Computed values

HSE06 run on tetragonal MgPt₄PdSb (magnesium platinum palladium antimonide) (P4/mmm, No. 123), neutral antisite Sb on the Pd sublattice, supercell size: 28 atoms finished: electronic density of states near the Fermi level (within about 0.4 eV) = 0.250 states/eV per atom
HSEsol run on orthorhombic Ti₄GaC₂ (titanium gallium carbide) (Cmcm, No. 63) finished: electronic density of states near the Fermi level (within about 0.4 eV) = 0.368 states/eV per atom
PBEsol run on tetragonal CuAl₄ intermetallic (I4/mmm, No. 139), neutral H interstitial, supercell size: 25 atoms (remark: doubtful: the k-mesh, or the interpolation on it, may be too coarse) finished: electronic density of states near the Fermi level (within about 0.4 eV) = 0.315 states/eV per atom
rVV10 run on NpCo2Si2 (I4/mmm) (remark: not the ground state) finished: electronic density of states near the Fermi level (within about 0.4 eV) = 1.416 states/eV per atom, spin polarisation of the electronic states near the Fermi level = 55.58 %, largest local spin magnetic moment μ_spin = 3.305 μ_B
PBEsol run on CoPtAl2 (P4/mmm) finished: electronic density of states near the Fermi level (within about 0.4 eV) = 0.405 states/eV per atom, isotropic shear modulus μ (Hill approximation) = 100.6 GPa, aggregate Young's modulus Y (VRH) = 258.2 GPa, νH = 0.283, aggregate compressional wave velocity VP = 5.785 km s⁻¹, aggregate shear-wave velocity VS = 3.182 km s⁻¹
r²SCAN+SOC run on orthorhombic Hf₅NbRu₆ intermetallic (Immm, No. 71), neutral missing Ru atom (next to 6 Hf and 2 Nb), supercell size: 24 atoms finished: electronic density of states near the Fermi level (within about 0.4 eV) = 0.306 states/eV per atom
r2SCAN run on orthorhombic Cu₂PdSn intermetallic (Pmn2₁, No. 31), neutral antisite Pd on the Cu sublattice (site 2 of 2), supercell size: 32 atoms finished: electronic density of states near the Fermi level (within about 0.4 eV) = 0.345 states/eV per atom
OFR2 run on tetragonal Ti₂CO (I4₁/amd, No. 141) finished: electronic density of states near the Fermi level (within about 0.4 eV) = 0.390 states/eV per atom
HSE06 run on tetragonal CaYRh₄Ge₄ (calcium yttrium rhodium germanide) (P4/mmm, No. 123), Zr substitutional on Y, 1 out of 4 finished: electronic density of states near the Fermi level (within about 0.4 eV) = 0.292 states/eV per atom
PBEsol run on RuTlOCl4, neutral Ru vacancy in a sheet, 28-atom cell (remark: doubtful: the cell isn't fully relaxed) finished: electronic density of states near the Fermi level (within about 0.4 eV) = 0.471 states/eV per atom
rVV10 run on monoclinic Zr₃TiTe₁₂ (zirconium titanium telluride) (Cm, No. 8) finished: electronic density of states near the Fermi level (within about 0.4 eV) = 0.365 states/eV per atom, mixing enthalpy with respect to P21/m ZrTe₃ and P21/m TiTe₃ = 5.165 meV/atom
HSE06 run on trigonal Y₂Pd₆P₃ (yttrium palladium phosphide) (P31m, No. 157), Hf substitutional on Y, 1 out of 6 finished: electronic density of states near the Fermi level (within about 0.4 eV) = 0.371 states/eV per atom
HSE06 run on monoclinic Co₄Ag₄CuRu₃ intermetallic (Cm, No. 8) finished: electronic density of states near the Fermi level (within about 0.4 eV) = 0.384 states/eV per atom, spin polarisation of the electronic states near the Fermi level = -28.34 %, largest local spin magnetic moment μ_spin = 2.403 μ_B
PBEsol run on rhombohedral Pd₂Se₃ (palladium selenide) (R-3c, No. 167), neutral antisite Pd on the Se sublattice, supercell size: 30 atoms finished: electronic density of states near the Fermi level (within about 0.4 eV) = 0.539 states/eV per atom
r²SCAN+SOC run on tetragonal TaWN (tantalum tungsten nitride) (P4/nmm, No. 129), Zr substitutional on Ta, 1 out of 8 finished: electronic density of states near the Fermi level (within about 0.4 eV) = 0.252 states/eV per atom
HSE06 run on triclinic Sr₃Zn₃Al intermetallic (P-1, No. 2), neutral missing Zn atom (next to 1 Al and 1 Zn), supercell size: 28 atoms finished: electronic density of states near the Fermi level (within about 0.4 eV) = 0.592 states/eV per atom
rev-vdW-DF2 run on trigonal HfTiTe₄ (hafnium titanium telluride) (P-3m1, No. 164), As substitutional on Te (site 2 of 4), 1 out of 24 finished: electronic density of states near the Fermi level (within about 0.4 eV) = 0.393 states/eV per atom
r²SCAN+SOC run on tetragonal ditantalum silicide (I4/mcm, No. 140), Co substitutional on Ta, 1 out of 16 finished: electronic density of states near the Fermi level (within about 0.4 eV) = 0.530 states/eV per atom
r²SCAN+SOC run on orthorhombic VPt₂Pd₆ intermetallic (Fmmm, No. 69) finished: electronic density of states near the Fermi level (within about 0.4 eV) = 1.004 states/eV per atom
N12 run on Ca3Ag2Zn7 (C2/m), neutral Ca-on-Ag antisite, 36-atom cell finished: electronic density of states near the Fermi level (within about 0.4 eV) = 0.469 states/eV per atom
PBEsol run on orthorhombic AuAl intermetallic (Pnma, No. 62), Ag substitutional on Au, dopant: Ag, 25% (remark: doubtful: the cells may differ in a second way, such as a distortion that only some of them made, so their differences needn't come from the stated change) finished: electronic density of states near the Fermi level (within about 0.4 eV) = 0.222 states/eV per atom
r²SCAN-L run on tetragonal Sc₃AgIn₂ intermetallic (P4/mmm, No. 123), neutral N interstitial, supercell size: 24 atoms finished: electronic density of states near the Fermi level (within about 0.4 eV) = 0.725 states/eV per atom
TASK run on trigonal ZrNb₃V₈ intermetallic (P3m1, No. 156), Ta substitutional on vanadium (site 2 of 4), 1 out of 24 finished: electronic density of states near the Fermi level (within about 0.4 eV) = 1.077 states/eV per atom
TM run on Hf5S3Se5Te2 (P3m1), P substituting for Se (site 2 of 5), 1 in 15 finished: electronic density of states near the Fermi level (within about 0.4 eV) = 0.168 states/eV per atom